Calculated properties

Q: What does r²SCAN+rVV10 give for an atomically thin sheet of Br4 Nb1 O1 Tl1 in C2, No. 5 (1 layer)?
A: The ionization energy is 6.92 eV.

Task: estimate the r2SCAN result for a thin (10-10)-oriented layer of triberyllium dinitride (about 7 Å thick, with Mg for the outermost Be).
Answer: ionization energy 3.37 eV